According to r2SCAN, Nb3Ru in Fm-3m, #225 has a total magnetic moment per atom of 0.00 μ_B/atom.
At the r2SCAN level, ScNb7 in Im-3m, #229 shows a formation energy per atom of 0.10 eV per atom.
At the PBEsol level, Sr2CdZn3 in P-6m2 (wavelength: 555, thickness: 10) shows a CIELAB yellow-blue coordinate b* of 12, a C* value in CIELAB colour space of 13, a planar-surface αs of 29 %, a visible light transmittance of a film 10 nm thick of 51 %, a width of the photon-energy interval showing hyperbolic behaviour of 0.00 eV and a reflectance difference between polarizations at 555 nm of 43 points.
At the r²SCAN+rVV10 level, Ca2HgN in R-3m, #166 shows a computed electronic band gap of 0.00 eV.